Computed values

With DFT (r2SCAN), we obtain for LiCa2Rh2 (space group Immm) a states at the Fermi level of 0.36 per eV per atom. With DFT (r2SCAN), we obtain for monoclinic GeNi2Sc2 (space group C2/c) a states at the Fermi level of 0.59 per eV per atom. With DFT (r2SCAN), we obtain for tetragonal Ag4MgZn2 (space group I4/mmm) a states at the Fermi level of 0.31 per eV per atom. Calculations on monoclinic PPdSe2Y4 (space group P2/m) with DFT (r2SCAN) yield a states at the Fermi level of 0.52 per eV per atom. Calculations on monoclinic In9Pd13 (space group C2/m) with DFT (r2SCAN) yield a states at the Fermi level of 0.36 per eV per atom. Calculations on tetragonal Ba2BiGa3In4 (space group P-4m2) with DFT (r2SCAN) yield a states at the Fermi level of 0.32 per eV per atom. With DFT (r2SCAN), we obtain for tetragonal AsFeNi5 (space group P4/mmm) a states at the Fermi level of 0.31 per eV per atom. Calculations on cubic AuPt3 (space group Pm-3m) with DFT (r2SCAN) yield a states at the Fermi level of 0.85 per eV per atom. Calculations on orthorhombic Sc6SnZn5 (space group Cmmm) with DFT (r2SCAN) yield a states at the Fermi level of 0.77 per eV per atom. With DFT (r2SCAN), we obtain for orthorhombic Ca2IrNiZn (space group Imm2) a states at the Fermi level of 0.39 per eV per atom. Calculations on monoclinic MoNb6Ta3 (space group P21/m) with DFT (r2SCAN) yield a states at the Fermi level of 1.16 per eV per atom. Calculations on Ta3Cr8Ga (space group P3m1) with DFT (r2SCAN) yield a states at the Fermi level of 0.51 per eV per atom.